Simulation summary

We ran r2SCAN on Ba3Ir4Zn4 (I-43m) and found that its abs(C$_{Q}$) for Ir is 530 MHz and its highest Ir NQR frequency is 265 MHz. When SrBiS2F (P4/nmm) is calculated with HSE06 + spin-orbit coupling, the relaxation-time-normalized electrical conductivity of the undoped crystal parallel to the a axis at 300 K is 2.1e-05 ×10¹⁸ per Ω m s. We ran r2SCAN on recoil-free γ-ray resonance absorption by iridium-193 in Co1 Ir1 Ni2 (Pmm2) and found that its iridium quadrupole splitting Δ is -1.33 mm/s, its principal EFG component V$_{zz}$ at the Ir site is -8.42 ×10²¹ V/m² and its Ir quadrupolar asymmetry parameter η$_{Q}$ is 0.40. We ran r2SCAN with HSE06 band edges on the point defect Sc$_{\mathrm{Hf}}$ in F6 Hf1 Li2 (P$\bar{3}$1m) (in the growth that favours it most) (remark: further charges may be stable) and found that its formation energy at the VBM for charge state 0 is 0.60 eV and its formation energy at the VBM for charge state -1 is 3.89 eV.